First-principles data

Within r²SCAN, the tungsten–zinc complex (W(In)–Zn(Ga)) in IGZO (space group P2/m, No. 10) (ordered-cation cell, In site, coordination number 6 (O), d_avg = 2.19 Å, M = 1 μB (q = +1), M = 2 μB (q = 0), metastable at q = +1) (remark: one charge would lose its carrier to a band; from an extrapolated curve; such barriers missed their lab check, and real ones can be far lower) is found to have a Marcus barrier height for electron trapping at the defect with charge +1 of 0.37 eV and a Marcus barrier height for hole trapping at the defect with charge 0 of 0.57 eV. An O atom (neighbours Zn at 1.92 Å (which has 4 O), Zn at 1.93 Å (4 O), Zn at 2.02 Å (3 O), Zn at 2.06 Å (5 O); 3.53 Å from the defect) at an O vacancy (charge 0; the missing O was bonded to 1 Ga and 3 Zn; nearest metals Zn at 1.7 Å, Zn at 1.8 Å, Zn at 1.9 Å, Ga at 3.0 Å and Zn at 3.2 Å) in amorphous oxide of Ga and Zn in the atomic ratio 1:2 was studied in LAK with a full core hole on r2SCAN geometries (remark: such values missed their lab check; a learned potential made the glass; includes a lasting rearrangement of the glass), where its O K-edge XANES onset shift (same atom, with defect minus without) equals -0.24 eV and its O K-edge absorption centroid shift relative to the same atom without the defect equals 0.10 eV. The band of the symmetric N-C stretch of CH3 bonded to N (mixed with the rock of CH3 bonded to N; Si-N stretch of N bonded to two C and Si; the higher in wavenumber of 2 such; one mode per cell) at the reacting site after the step Hf-O-H* + SiH(NMe2)3 → Hf-O-SiH(NMe2)2* + HNMe2 (earlier: HfCl4 binds at O-H and loses Cl as HCl, then H2O replaces the grafted group's Cl with OH, releasing HCl (three times)) on α-cristobalite SiO2(101) with 4.9 single silanols per nm² (1.6 nm² cell) was studied in rev-vdW-DF2 (remark: such values missed their lab check in r2SCAN+rVV10; the product may have lower forms), where its harmonic frequency equals 992 cm^-1. Within PW6B95-D3(BJ)//ωB97X-D3(BJ), the gas-phase protolysis RuCl4 + N2H4 → Ru(NH2NH)Cl3 + HCl (remark: the same calculation in ωB97M-V missed its lab check on transition metals' reaction enthalpies; a ground state's spin is unsure) is found to have an enthalpy change of the reaction at 298 K of -60.2 kJ mol⁻¹. Within LAK on r2SCAN geometries, the nearest metal to an H on metal at interstitial H (charge -1) in a-In–Ga–Zn–O with cation ratio In:Ga:Zn = 1:3:6 (remark: such values missed their lab check; a learned potential made the glass; some sites include a lasting rearrangement of the glass; most sites probably have a lower form) is found to have a mean absolute ⁶⁷Zn quadrupolar coupling constant C_Q over 23 sites where that atom is Zn of 21.2 MHz, a smallest absolute ⁶⁷Zn quadrupole coupling constant C_Q among 23 sites occupied by Zn of 8.3 MHz, a ⁶⁷Zn NMR quadrupolar coupling magnitude abs(C_Q), highest of 23 Zn sites of 43.3 MHz, a SD (1σ) of abs(C_Q) for ⁶⁷Zn over 23 Zn sites of 7.9 MHz, a ⟨abs(C_Q)⟩ of ⁶⁷Zn over 18 sites bonded to 3 O and 1 H of 22.3 MHz and a ⟨abs(C_Q)⟩ of ⁶⁷Zn over 5 sites bonded to 4 O and 1 H of 17.1 MHz. The reaction O(surface) + 2 HF(g) → 2 F(surface) + H2O(g) on rearranged F-bearing amorphous Al₂O₃ surface in which 3.6 O atoms per nm² have each been replaced by 2 F (1.11 nm² supercell) was studied in rev-vdW-DF2//r2SCAN+rVV10 (remark: not checked against measurements; a rebuilt layer, which a real surface needn't reach; one patch of a glass that a learned potential made), where its mean ΔE_rxn from 2.7 nm⁻² up to this coverage equals -0.96 eV. The reaction BCl3(g) → BCl2* + Cl* (dissociative adsorption; BCl2 goes to the Ge rest atom and Cl to the Ge adatom) at an adatom and the nearest rest atom (bare Ge and bare Ge) on 2×2 adatom structure of clean Ge(111) (1.66 nm² supercell) was studied in transition-state theory on RPBE//r2SCAN+rVV10 (remark: r2SCAN+rVV10 missed its lab check on barriers), where its log₁₀ of the rate of crossing the barrier from the gas, per free site, in s⁻¹, at p = 1 Torr and T = 300 °C equals -2.7, its log₁₀ of the rate of crossing the barrier from the gas, per free site, in s⁻¹, at p = 1 Torr and T = 400 °C equals -2.1 and its log₁₀ of the rate of crossing the barrier from the gas, per free site, in s⁻¹, at p = 1 Torr and T = 500 °C equals -1.6. water attack on cluster-modeled SiO₂ (SiF₃-OSiH₃) with Si-O bond rupture in aqueous solution (no explicit water beyond the model, etchant concentration 1 mol·L⁻¹, associative mechanism) was studied in PBE0-D3(BJ)/SMD//B3LYP-D4 (remark: this method missed its lab check), where its Gibbs free energy of the reactant complex relative to the separated reactants at 25 °C equals 15.0 kJ mol⁻¹, its ΔG‡(TS1) vs. separated reactants (Si–O formation, 25 °C) equals 26.9 kJ mol⁻¹, its free energy of intermediate 1 (adduct) at 25 °C with respect to the separated reactants equals 22.7 kJ mol⁻¹, its ΔG of TS2 vs. separated reactants (H transfer, 25 °C) equals 108.1 kJ mol⁻¹, its free energy of intermediate 2 (an adduct) with respect to the isolated reactants at 25 °C equals 41.3 kJ mol⁻¹ and its Gibbs free energy change from the isolated reactants to transition state 3 (silicon–oxygen bond scission) at 25 °C equals 43.5 kJ mol⁻¹.